Formula  Space group  System  Functional  Remark  ΔEf [eV]
monoclinic W2V2S5Te3  Pm, no. 6  neutral tungsten-on-vanadium antisite defect (W_V) (5-fold site), 24-atom cell, from the pure elements  HSE06+D3(BJ)  doubtful: it includes the strain energy of another functional's geometry  0.2